First-principles data

According to DFT-LDA, hexagonal CdS (-1.5% [1-100] uniaxial strain) has a strain energy E_s of 0.832 meV per atom and a longitudinal stress in uniaxial tension (+) or compression (−) of -0.726 GPa.
At the r2SCAN meta-GGA level, KYS2 [R-3m, no. 166] (biaxially strained by +1% in the (11-20) plane) shows a strain energy E_s of 1.566 meV per atom and an avg. in-plane stress (+ = tension) of 0.958 GPa.